When Zr substituting for Mo in MoN (P3m1) (1 in 18) is calculated with r2SCAN, the mean density of states in a window of roughly ±0.4 eV centred on EF is 0.530 states/eV per atom.

We ran r2SCAN+D3(BJ) on 2H-vanadium disulfide (P6_3/mmc) and found that its mean density of states in a window of roughly ±0.4 eV centred on EF is 0.235 states/eV per atom, its electron spin polarization in an energy window around EF is -51.41 % and its largest local magnetic moment (spin contribution) is 1.003 μB.

When the Nb_Si[0] defect in Nb5Fe4Si4 (I4/m) (simulation box of 26 atoms) is calculated with r2SCAN+rVV10, the mean density of states in a window of roughly ±0.4 eV centred on EF is 0.705 states/eV per atom.

We ran r2SCAN on Ba substituting for Sr (8-fold site) in Sr3PdP4 (Immm) (1 in 12) and found that its mean density of states in a window of roughly ±0.4 eV centred on EF is 0.260 states/eV per atom.

When the In_Nb defect in diniobium carbide (P-3m1) (1/18 substitution) is calculated with SG4, the mean density of states in a window of roughly ±0.4 eV centred on EF is 0.477 states/eV per atom.

When the Fe_Co defect in Ti2Mn2IrCoGe2 (P-4m2) (1/4 substitution) is calculated with BEEF-vdW, the mean density of states in a window of roughly ±0.4 eV centred on EF is 0.613 states/eV per atom.

When the V_Ge[0] defect in Y2Zn6Ge3 (P31m) (simulation box of 33 atoms) is calculated with EV93, the mean density of states in a window of roughly ±0.4 eV centred on EF is 0.267 states/eV per atom.

We ran r2SCAN on the V_Nb[0] defect (next to 12 Co, 1 Nb and 3 Ta) in TaNb2WCo8 (P3m1) (simulation box of 36 atoms) and found that its mean density of states in a window of roughly ±0.4 eV centred on EF is 1.058 states/eV per atom, its electron spin polarization in an energy window around EF is -25.88 %, its total spin magnetic moment of the cell is 38.88 μB and its largest local magnetic moment (spin contribution) is 1.727 μB.

We ran LDA on Mn2AuS4 (Fd-3m) and found that its mean density of states in a window of roughly ±0.4 eV centred on EF is 0.627 states/eV per atom, its electron spin polarization in an energy window around EF is -56.54 % and its largest local magnetic moment (spin contribution) is 2.272 μB.

We ran r2SCAN on the B_i[0] defect in Mg3Y3RhPd2 (P31m) (simulation box of 27 atoms) and found that its mean density of states in a window of roughly ±0.4 eV centred on EF is 0.645 states/eV per atom.

When Ag4AuSnSb2 (P-4m2) is calculated with rMS-RPBEl, the mean density of states in a window of roughly ±0.4 eV centred on EF is 0.343 states/eV per atom.

We ran SCAN+rVV10 on Ti13Mo13SiC25 (R3) and found that its mean density of states in a window of roughly ±0.4 eV centred on EF is 0.101 states/eV per atom.